PBEsol predicts that tetragonal TaGe (I4_1md) has an average volume per atom of 17.5 A^3/atom.

r2SCAN predicts that trigonal Cd3HgS3Se (P3m1) has a wavenumber of the lowest-lying optical phonon at the Brillouin zone centre (negative if imaginary) of 24.64 cm⁻¹ and a κ_L perpendicular to c at 300 K of 2.773 W m⁻¹ K⁻¹.

PBEsol predicts that orthorhombic CoGe2 (Cmce) (-1.5% biaxial strain in the (001) plane) has a wavenumber of the lowest-lying optical phonon at the Brillouin zone centre (negative if imaginary) of 117.2 cm⁻¹.

SOGGA gives orthorhombic TaNbAu8 (Cmmm) an average volume per atom of 16.8 A^3/atom.

LDA predicts that Cd2Sn2As2BiSb (C2) (remark: without LO-TO splitting) has an ω_max(Γ) of 206 cm⁻¹.

HSE06 predicts that triclinic Sn2Ge7Si (P1) has a CBM effective mass of 0.03 mₑ.

r2SCAN predicts that SrMgTe2 (R-3m) has a calculated E_g of 2.21 eV.

PBEsol predicts that TaWIr6 (P-6m2) has an electronic density of states near the Fermi level (within about 0.2 eV) of 0.425 states/eV per atom, a Voigt–Reuss–Hill shear modulus of 215.2 GPa, a VRH Young's modulus of 541.2 GPa, a C11 of 668.8 GPa, a C12 of 212.1 GPa and a C13 of 215.6 GPa.

r2SCAN+SOC predicts that monoclinic IrIn2 (C2/m) (+1.5% biaxial strain in the (001) plane) has an electronic density of states near the Fermi level (within about 0.2 eV) of 0.456 states/eV per atom.

TM gives Sr2Ag2PAs (P-6m2) (at 3 GPa) a calculated min. direct gap of 0.287 eV.

PBEsol gives BaSrCuGe (R3m) (remark: without LO-TO splitting) an ω_max(Γ) of 182 cm⁻¹.

EAM (force field) gives monoclinic Fe6CoNi2Pd3 (C2/m) a bulk elastic modulus of 151 GPa.

PET-OMat-S (machine-learned potential) predicts that rhombohedral CaReF6 (R-3) has a wavenumber of the lowest-lying optical phonon at the Brillouin zone centre (negative if imaginary) of 27.39 cm⁻¹.

PET-OMAD-S (machine-learned potential) gives monoclinic Mg4STe3 (Cm) (-1% biaxial strain in the (001) plane) an average volume per atom of 30.0 A^3/atom.

TPSSh predicts that PbZnSSe (P63mc) has a calculated E_g of 1.10 eV.

HSE06 predicts that tetragonal Al2SiSe (I-42d) has a calculated min. direct gap of 1.990 eV.

r2SCAN+rVV10 predicts that rhombohedral Ba3Sc4O9 (R-3) (+1.5% biaxial strain in the (11-20) plane) has an energy difference ΔE with respect to the unstrained lattice of 5.564 meV/atom and a mean in-plane stress σ_∥ (positive = tensile) of 4.089 GPa.

As measured, unstrained ZnSe (cubic, F-43m) has a band gap of 2.67 eV (300 K). mBJ gives rhombohedral ZnSe (R3m) (+2% biaxial strain in the (0001) plane) a calculated E_g of 2.56 eV.

HSE06 gives monoclinic Sr2HgO2Cl2 (C2/m) a calculated min. direct gap of 5.368 eV.

TPSS predicts that tetragonal WMoPt4 (P4/mmm) (+2.4% uniaxial strain along [001], other dimensions held) has an electronic density of states near the Fermi level (within about 0.2 eV) of 0.692 states/eV per atom, an energy difference ΔE with respect to the unstrained lattice of 11.19 meV/atom and a stress along the uniaxial loading direction (positive for tension) of 9.678 GPa.

PBEsol on HSE06 bands + spin-orbit coupling gives tetragonal LiTlS2 (P-4m2) an isotropic average of the electron mobility at T = 300 K of 210.1 cm²/Vs, a μ_n (⊥ c, T = 300 K) of 204.6 cm²/Vs and a 300 K electron mobility along the crystallographic c-axis of 221.0 cm²/Vs.

HSE06 gives orthorhombic Mg2GaPN4 (Pmn2_1) (+0.8% biaxial strain in the (001) plane) a calculated min. direct gap of 3.953 eV.

r2SCAN predicts that rhombohedral Ca2ScBiO6 (R-3) has a Debye temperature from elastic constants of 504.8 K.

PET-OMAD-S (machine-learned potential) gives AlB2-type HfB2 (P6/mmm) (-1% uniaxial strain along [1-100]) (remark: without LO-TO splitting) an ω_max(Γ) of 790 cm⁻¹.